Calculated properties

HfZrO4 (Pc), Co on Hf's site, polar orthorhombic phase, Hf and Zr in alternate (001) planes, charge -3, spin 1, about C1 symmetry, nucleus: O with 1 Hf at 2.08 Å, 2 Zr at 2.11 to 2.17 Å and 1 Co at 2.35 Å, 2.35 Å from the atom with the most spin by HSE06 hybrid DFT → ¹⁷O A_iso -11.5 MHz, A_dip(¹⁷O) (A∥ = A_iso + 2A_dip) -2.13 MHz, eQV_zz/h at the ¹⁷O nucleus 1.35 MHz, asymmetry parameter of the electric-field-gradient (EFG) tensor 0.68, spin density integrated over the atom's Voronoi cell 0.015 electrons, Ns↑ − Ns↓ in the atom's PAW sphere 0.003 electrons
theta-Al2O3 (C2/m), Mg on Al's site next to Si on Al's site, charge +1, spin 1/2, on the Al site with 4 O at a mean 1.77 Å and the Al site with 6 O at a mean 1.93 Å, about C1 symmetry, nucleus: O with 3 Al at 1.76 to 1.89 Å, 2.96 Å from the atom with the most spin by r2SCAN on HSE06 geometries (remark: HSE06, which gave the structure, may spread the hole too far; in a test radical the isotropic part was over 25% off the all-electron value) → ¹⁷O A_iso -8.44 MHz, A_dip(¹⁷O) (A∥ = A_iso + 2A_dip) -8.92 MHz